Calculated properties

According to DFT-r2SCAN, the (110) surface of Pd2CuSb (space group Fm-3m) (slab: large) has an adsorption energy of F by r2SCAN of -0.14 eV.

According to DFT-r2SCAN, tetragonal Cu₆NbO₈ (100) (space group I422, no. 97) has an adsorption energy of F by r2SCAN of -0.21 eV.